Computed values

Crystal & Space group & Case & Method & Remark & Result \\
\hline
Li3BiS4 & I4/mmm & - & LDA & - & calculated band gap 0.00 eV \\
La2Li3AlSn4 & P-4m2 & on the lattice of La2Ag3AlSn4 & PBEsol & - & reflectance at 589 nm 54.71 %; refractive index at 589 nm 4.031; extinction coefficient at 589 nm 3.208; refractive index at 193 nm 0.718; extinction coefficient at 193 nm 1.970 \\
FeCrB₄ & P6/mmm & - & RPA@PBEsol & doubtful: it includes the strain energy of another functional's geometry & energy of formation -0.13 eV/atom \\
CuAu-I-type PdMn & - & - & PBEsol & not the ground state; doubtful & density of states within about 0.2 eV of the Fermi level 0.462 states/eV per atom \\
RhIrMn₃S₈ & Cm & pressure: 4 GPa & HSE06 & - & volume 18.0 Å³/atom \\
Sr4Co5Pd3Sn2Ge6 & Fmm2 & - & PBEsol & doubtful & net moment 0.08 μB/atom \\
Bi₃Sc₄Se & Cmmm & pressure: 4.5 GPa & r2SCAN & - & lattice constant a 8.184 Å; lattice constant b 11.54 Å; lattice constant c 4.074 Å; density 7.643 g/cm³; mean distance to the nearest neighbour 2.848 Å; shortest distance from Sc to its first shell of neighbours 2.807 Å \\
GaAu₃Ca₂ & R-3m & - & PBEsol & - & volume 20.2 Å³/atom \\
AgNiSr₂ & P6₃/mmc & - & PBEsol & - & lowest optical phonon at the zone centre (negative if imaginary) 16.27 cm⁻¹ \\
Cs₂SH₂Br₄ & I4/mmm & - & TASK & - & hole mass (harmonic mean over directions) 3.843 m_e \\
Mn3Al5 & Cmmm & +1.5% biaxial strain in the (001) plane & MS-PBEl & - & calculated band gap 0.00 eV \\
Ru₃V & Pm-3m & - & LDA & doubtful: it includes the strain energy of another functional's geometry & energy of formation -0.06 eV/atom \\
Ni₆Ti₂B & Fm-3m & - & MACE-MPA-0 (machine-learned potential) & - & shear modulus (Hill average) 28.13 GPa; Young's modulus (Hill average) 80.34 GPa; elastic constant C11 272.5 GPa; elastic constant C12 143.9 GPa; elastic constant C44 14.94 GPa; Poisson's ratio (Hill average) 0.428 \\
V₃Ti₃C₄ & P3m1 & - & PBEsol & - & calculated band gap 0.00 eV \\
TaGaO₄ & Pnc2 & - & HSE12 & doubtful: it includes the strain energy of another functional's geometry & energy relative to the P2/c order 27.61 meV/atom \\
Cu₅Si & Amm2 & - & PBEsol & - & energy of formation -0.04 eV/atom \\
Al₅Ir₂NiCo₂ & P-1 & ordered C2/m structure & HSE06 & doubtful: it includes the strain energy of another functional's geometry & energy relative to the Cm order -4.900 meV/atom \\
In₂Pd₄Zr₃ & P-3m1 & - & HSE06 & - & volume 18.3 Å³/atom \\
SnCr₂Nb₆ & Imm2 & +3% biaxial strain in (001), no Poisson relaxation & r2SCAN & - & reflectance at 589 nm 59.03 %; refractive index at 589 nm 3.647; extinction coefficient at 589 nm 3.743; refractive index at 193 nm 1.008; extinction coefficient at 193 nm 2.655 \\
Ir₆Nb₄Ta₃ & R-3m & - & optB86b-vdW & doubtful: it includes the strain energy of another functional's geometry & energy of formation -0.52 eV/atom \\
Li₅NaO₆ & R32 & - & r2SCAN & - & calculated smallest direct gap 2.844 eV \\
In2RuAlO6 & R-3 & - & PBEsol & - & energy of formation -1.70 eV/atom \\
As₄Se₂S₃ & C2/c & uniaxial strain ∥ [100]: -3.6% & rev-vdW-DF2 & - & volume 24.5 Å³/atom \\
C₂H₈CdI₂N₄Te₂ & P2₁/c & - & rVV10 & without LO-TO splitting & top optical phonon 3483 cm-1 \\
Cu₂Fe & Fmmm & - & PBEsol & not the ground state & longest distance from Cu to its first shell of neighbours 2.557 Å \\
ordered Zn₀.₅Hg₀.₅S₀.₅Se₀.₅ & P3m1 & under biaxial strain of -3% in the (10-10) plane & HSE06 & - & calculated smallest direct gap 1.227 eV; hole mass (harmonic mean over directions) 0.286 m_e; energy relative to the unstrained cell 14.08 meV/atom; mean in-plane stress, positive in tension -2.979 GPa \\
C₂As₂F₁₂N₂Te₄ & P2₁/c & pressure: 1 GPa & r²SCAN+D4 & doubtful & hole mass (harmonic mean over directions) 3.352 m_e \\
Ti2FeAuCo2Al2 & P-4m2 & -1.5% biaxial strain in the (001) plane & r2SCAN & - & net moment 0.00 μB/atom \\
AlPSe & P2₁/m & - & MS2 & doubtful: it includes the strain energy of another functional's geometry & energy of formation -0.57 eV/atom \\
Fe5BGe2 & I4/mcm & +3% biaxial strain in the (100) plane, other dimensions held & PBEsol & - & net moment 1.22 μB/atom \\
Ti₄Zr₂NbHfAs₄ & Amm2 & - & optB88-vdW & - & density of states within about 0.4 eV of the Fermi level 0.649 states/eV per atom \\
PdPtCoFe & Pmmm & - & PBEsol & - & volume 13.0 Å³/atom \\